Computed values

r2SCAN-D4//ωB97X-D3(BJ) predicts that the reactant complex of the gas-phase insertion ScCp2Cl + SiCl2 → Sc(SiCl3)Cp2 (singlet) (remark: not checked against measurements) has a ΔH_298 with respect to the isolated reactants of -116.0 kJ mol⁻¹.

LAK on r2SCAN geometries predicts that an O atom (bonded to 3 Ga at 1.82 to 1.93 Å) (the 2nd highest in coupling of 3 such) in amorphous Ga2O3 (defect-free, quenched sample 5) (remark: such values missed their lab check; a learned potential made the glass) has a nuclear quadrupole coupling constant C_Q of ¹⁷O of 5.04 MHz.

DD-RSH-CAM predicts that Pd_Y in YAl3N4 (Cm, monoclinic) (an ordered alloy) has an emission FWHM at 300 K for hole capture in charge state -1 of 0.48 eV.

RPBE on r2SCAN geometries predicts that W diffusion by exchange with a vacancy in Mo3Si (Pm-3n, cubic) (on Mo's site, paired with a vacancy of Mo, rich limits set by the pure elements or spontaneous vacancies, ignoring other compounds) (remark: the same calculation in r2SCAN missed its lab check; an upper bound; diffusion in real samples may be far faster) has an activation energy of diffusion with equilibrium vacancies, Mo-rich of 5.00 eV and an activation energy of diffusion with equilibrium vacancies, Si-rich of 4.59 eV.